[r2SCAN+U] Na2TiF5 in P21/c: electrons per atom (filled shells, Ti 3d) = 2.0, band centre from the valence band top (filled shells, Ti 3d) = -3.58 eV, electrons per atom (filled shells, F 2p) = 5.7, band centre from the valence band top (filled shells, F 2p) = -5.51 eV
[r2SCAN+rVV10] Tl3BiPu2Se6 in C2/m, No. 12: largest spin moment within a sphere = 4.83 μB
[DFT-r2SCAN] Na3PaGe2S6 in C2/m, No. 12: electron mass (at 17° from a) = 35 m_e, electron mass (along b) = 41 m_e
[DFT-r2SCAN] Bi3O3(AsO4) in R3m, No. 160: mean Bader basin volume (Bi) = 20.1 Å³, mean Bader basin volume (As) = 7.5 Å³, mean Bader basin volume (O) = 14.7 Å³
[r2SCAN shifted to the HSE06 gap] SrAl2H8 in C2/m: refractive index at long wavelengths = 1.79, electronic permittivity = 3.21, refractive index at 589 nm = 1.83, birefringence at long wavelengths = 0.030, birefringence at 589 nm = 0.032, Abbe number = 27
[r2SCAN+rVV10] YInBi2 in P4/mmm: mean Bader basin volume (Y) = 17.8 Å³, mean Bader basin volume (In) = 26.2 Å³, mean Bader basin volume (Bi) = 33.8 Å³
[DFT-r2SCAN] Sc3Ru3GaGe2 in P-62m: bulk modulus = 158 GPa
[DFT-r2SCAN] CaLa4Al2 in R-3m, No. 166: width of hyperbolic range = 0.00 eV, mean interband ε2 from 800 to 2500 nm = 35
[DFT-r2SCAN] Pd12Cu6Te in R-3, No. 148: electrons per atom (filled shells, Pd 4d) = 9.4, band centre from the Fermi level (filled shells, Pd 4d) = -2.60 eV, electrons per atom (filled shells, Cu 3d) = 9.8, band centre from the Fermi level (filled shells, Cu 3d) = -2.09 eV, electrons per atom (filled shells, Te 5s) = 1.7, band centre from the Fermi level (filled shells, Te 5s) = -12.74 eV
[DFT-r2SCAN] SrMg2MnSe4 in Cmcm, No. 63: field gradient Vzz (Sr) = -2.40 ×10²¹ V/m², field gradient's asymmetry (Sr) = 0.66, quadrupole coupling size (Sr) = 17.7 MHz, highest NQR line (Sr) = 2.84 MHz, field gradient Vzz (Mg) = 0.60 ×10²¹ V/m², field gradient's asymmetry (Mg) = 0.30
[DFT-HSE06] AgMg2AlS4 in I-42m: calculated band gap = 3.54 eV
[DFT-r2SCAN] Pr2(CN2)3 in C2/m (remark: 4f levels left out): energy above hull = 0.0 meV/atom, density = 4.18 g/cm³